Calculated properties

r2SCAN+rVV10 run on V4Al5 [I4/mmm], (001) surface, 7.1 Å film finished: density of states within about 0.2 eV of the Fermi level = 0.694 states/eV per atom
TM run on Ca2PN3 [Cmce], (001) surface, 16.8 Å film finished: ionization energy = 4.09 eV
PBEsol run on (101) tetragonal ZrMg surface [P4/nmm, No. 129], 8.7 Å thick finished: surface energy = 1.37 J/m²
HSE06 run on ZrSn2Se6, Sb substituting for Se in a sheet, 1 in 24 (remark: doubtful) finished: work function = 5.41 eV
PBEsol run on TlCrOsO6 [P312] finished: lattice constant a = 5.085 Å, lattice constant c = 5.622 Å
HSE06 run on tetragonal AlCuPt2 [P4/mmm, No. 123], substitutional nickel impurity at the aluminum site, 1/8 substitution finished: substitution energy = 2.90 eV
r²SCAN run on HfN [P63/mmc] finished: density of states within about 0.2 eV of the Fermi level = 0.251 states/eV per atom
r2SCAN+D3(BJ)-ATM run on (001) orthorhombic BiPdCuSe3 surface [P2_12_12_1, No. 19], 13.3 Å thick finished: electron affinity = 4.58 eV
PET-MAD-S 1.6 (machine-learned potential) run on monoclinic GaPt2Zr2 [C2/c, No. 15] finished: shear modulus (Hill average) = 46.68 GPa, Young's modulus (Hill average) = 127.6 GPa, Poisson's ratio (Hill average) = 0.367, longitudinal speed of sound in a polycrystal = 4.332 km/s, transverse speed of sound in a polycrystal = 1.988 km/s, elastic Debye temperature = 254.2 K
r²SCAN run on monoclinic CuMg3Sr [P2_1/m, No. 11] finished: shortest distance between two atoms = 2.738 Å
HSE06+D3(BJ) run on trigonal Al2Mg2Se5 [P-3m1, No. 164], substitutional indium impurity at the aluminum site, 1/8 substitution finished: theoretical widest gap near the Fermi level = 1.989 eV, theoretical gap between filled and empty levels = 1.989 eV
MS-PBEl run on (001) monoclinic Ni3Si4 surface [C2/m, No. 12], 13.5 Å thick finished: density of states within about 0.2 eV of the Fermi level = 0.304 states/eV per atom
LDA run on (110) cubic SnRuMn2 surface [F-43m, No. 216], 4.3 Å thick finished: density of states within about 0.2 eV of the Fermi level = 1.423 states/eV per atom, spin polarisation near the Fermi level = 7.48 %, largest spin moment on one atom = 3.290 μB
TASK run on (100) monoclinic Ga5InN6 surface [C2, No. 5], 14.6 Å thick finished: theoretical smallest direct gap = 2.136 eV
HSE06 run on tetragonal Pd2UGe2 [I4/mmm, No. 139] (remark: not the ground state) finished: magnetic moment = 0.57 μB per atom
HSE06 run on Rb3OI [P63/mmc] finished: theoretical widest gap near the Fermi level = 2.059 eV, theoretical gap between filled and empty levels = 2.059 eV
PBEsol run on tetragonal NiFeY10Te8 [P4/m, No. 83] finished: formation energy = -1.11 eV per atom
PET-MAD-S 1.6 (machine-learned potential) run on InAlPSb [P3m1] finished: formation energy = -0.33 eV per atom
PBEsol run on MgAu3Cu [C2/c], Sn substituting for Mg, 1 in 6 finished: substitution energy = 1.12 eV
HSE12s run on triclinic Bi2MgF12 [P-1, No. 2], nanosheet, 2 monolayers finished: electron affinity = 7.47 eV
r²SCAN run on Sc3IrGa2Al3, (10-10) film, about 12 Å thick (on the ordered crystal's own axes), with Sn for the outermost Ga finished: work function = 3.72 eV
MS1 run on Y6In3O2 [I4/mmm], (101) surface, 9.1 Å film (remark: doubtful: it includes the strain energy of another functional's geometry) finished: surface energy = 0.99 J/m²
PET-OMat-S (machine-learned potential) run on (110) tetragonal Al4Ni2PtCo surface [P4mm, No. 99], 8.1 Å thick finished: surface energy = 1.53 J/m²
r2SCAN+rVV10 run on SbFeO2F2 [C2/c] finished: largest spin moment on one atom = 4.075 μB